Calculated properties

According to BEEF-vdW on rev-vdW-DF2 geometries, an ordered monolayer of the thiol C12H26S (R-SH → RS* + ½ H2, R = dodecyl) on clean Ag(111) (3.97 × 10¹⁴ molecules/cm², 2 per cell) (remark: not checked against measurements; without the metal adatoms that real thiolates bind) has a reaction energy per molecule relative to the uncoated surface and gas-phase molecules (negative = favorable) of -0.98 eV.
According to optB88-vdW on rev-vdW-DF2 geometries, an ordered monolayer of the thiol C6H6S (R-SH → RS* + ½ H2, R = phenyl) on clean Ta(110) (4.35 × 10¹⁴ molecules/cm², 2 per cell) (remark: not checked against measurements) has a reaction energy per molecule relative to the uncoated surface and gas-phase molecules (negative = favorable) of -3.11 eV.
According to r2SCAN+rVV10 on rev-vdW-DF2 geometries, an ordered monolayer of the thiol C18H38S (R-SH → RS* + ½ H2, R = octadecyl) on clean Rh(111) (4.02 × 10¹⁴ molecules/cm², 1 per cell) (remark: not checked against measurements) has a reaction energy per molecule relative to the uncoated surface and gas-phase molecules (negative = favorable) of -3.74 eV and a substrate work function before coating of 5.24 eV.
According to rev-vdW-DF2, an ordered monolayer of the thiol C4H10S (R-SH → RS* + ½ H2, R = butyl) on clean Ir(111) (3.93 × 10¹⁴ molecules/cm², 1 per cell) (remark: not checked against measurements; a thicker slab probably binds a little more strongly) has a reaction energy per molecule relative to the uncoated surface and gas-phase molecules (negative = favorable) of -2.04 eV and a grafting energy per unit area from the vapour onto the ungrafted surface (negative = favourable) of -8.0 eV/nm².
According to r2SCAN+rVV10 on rev-vdW-DF2 geometries, an ordered monolayer of the phosphonic acid C12H27O3P (R-PO(OH)2 → RPO3H* + H*, R = dodecyl, H* on a surface anion) on clean anatase TiO2(101) surface (2.58 × 10¹⁴ molecules/cm², 1 per cell) (remark: not checked against measurements) has a reaction energy per molecule relative to the uncoated surface and gas-phase molecules (negative = favorable) of -3.42 eV.
According to optB88-vdW on rev-vdW-DF2 geometries, an ordered monolayer of the phosphonic acid C6H7O3P (R-PO(OH)2 → RPO3H* + H*, R = phenyl, H* on a surface anion) on bare m-HfO2(001) surface (3.79 × 10¹⁴ molecules/cm², 2 per cell) (remark: not checked against measurements; includes a rearrangement of the surface) has a reaction energy per molecule relative to the uncoated surface and gas-phase molecules (negative = favorable) of -3.94 eV.
At the optB88-vdW on rev-vdW-DF2 geometries level, an ordered monolayer of the thiol C6H6S (R-SH → RS* + H*, R = phenyl, H* on a surface anion) on bare monoclinic WO3(001) (3.69 molecules per nm², 2 per cell) (remark: not checked against measurements; protons moved, so the layer isn't quite the equation's product) shows a reaction energy per molecule relative to the uncoated surface and gas-phase molecules (negative = favorable) of -1.33 eV.
At the rev-vdW-DF2 level, an ordered monolayer of the thiol C8H18S (R-SH → RS* + ½ H2, R = octyl) on clean Mo(110) (4.77 × 10¹⁴ molecules/cm², 1 per cell) (remark: not checked against measurements) shows a reaction energy per molecule relative to the uncoated surface and gas-phase molecules (negative = favorable) of -3.06 eV, a grafting energy per unit area from the vapour onto the ungrafted surface (negative = favourable) of -14.6 eV/nm² and a substrate work function before coating of 4.83 eV.